## Ti₃GaN₂ in P6₃/mmc, point defect Zr_Ti (3-fold site), sublattice concentration 1/24
DFT (PBEsol) results
density of states within about 0.4 eV of the Fermi level: 0.477 states/eV per atom

## IrNi₇GeSi₇ in Pm, point defect Zn_Ni (site 7 of 7), sublattice concentration 1/14
r²SCAN+rVV10 results
density of states within about 0.4 eV of the Fermi level: 0.285 states/eV per atom

## Ba₃Bi₄O₁₂ in Im-3, point defect Biᵢ (q = 0), supercell of 38 atoms
hybrid DFT (HSE06) results
density of states within about 0.4 eV of the Fermi level: 0.067 states/eV per atom

## δ-Pd₂Al₃, point defect Lu_Pd, sublattice concentration 1/12
r²SCAN+SOC results
density of states within about 0.4 eV of the Fermi level: 0.225 states/eV per atom

## Hf3Zr3CN3 in Cm
hybrid DFT (HSE06) results
density of states within about 0.4 eV of the Fermi level: 0.370 states/eV per atom

## PdSnTeSe₃ in P2₁
DFT (r2SCAN) results
density of states within about 0.4 eV of the Fermi level: 0.248 states/eV per atom

## CaIrNi in C2/m, neutral Ir vacancy, 36-atom cell
vdW-DF-cx results
density of states within about 0.4 eV of the Fermi level: 0.771 states/eV per atom

## La₂Pt₃GaSi₄ in C222, point defect Sr_La, sublattice concentration 1/6
DFT (PBEsol) results
density of states within about 0.4 eV of the Fermi level: 0.343 states/eV per atom